DFT results

When the product complex of the gas-phase ligand exchange Mo(CH2CHCH2)Cp(CO)2 + SiH2Cl2 → MoCpCl(CO)2 + SiH2ClCH2CHCH2 (singlet state) is calculated with ωB97X-D3(BJ), the entropy difference ΔS vs. free reactants (298 K, 1 bar) is -169.7 J/(mol K) and the q_Hirshfeld (first reactant fragment) is 0.27 e.
When the reactant complex of the gas-phase protolysis Si(CH3)3(N(CH3)2) + HCl → SiCl(CH3)3 + HN(CH3)2 (singlet state) is calculated with ωB97X-D3(BJ), the entropy difference ΔS vs. free reactants (298 K, 1 bar) is -146.8 J/(mol K) and the q_Hirshfeld (first reactant fragment) is 0.43 e.
We ran ωB97X-D3(BJ) on the reactant complex of the gas-phase abstraction Ir(acac)(CO)2 + Cl → Ir(CH3C(O)CHC(CH2)O)(CO)2 + HCl (doublet; acac: acetylacetonate) and found that its entropy difference ΔS vs. free reactants (298 K, 1 bar) is -118.0 J/(mol K), its length of the additional Ir-Cl bond between the two reactants is 2.44 Å, its Ir–Cl Mayer BO (additional inter-reactant bond) is 0.74, its q_Hirshfeld (first reactant fragment) is 0.35 e and its net spin population (α − β) on the first reactant moiety is 0.75.
When the product complex of the gas-phase ligand exchange NbBr5 + Al(CH3)2Cl → NbBr4Cl + Al(CH3)2Br (singlet) is calculated with ωB97X-D3(BJ), the entropy difference ΔS vs. free reactants (298 K, 1 bar) is -179.7 J/(mol K), the length of the additional Br-Al bond between the two reactants is 2.45 Å, the Br–Al Mayer BO (additional inter-reactant bond) is 0.56 and the q_Hirshfeld (first reactant fragment) is 0.13 e.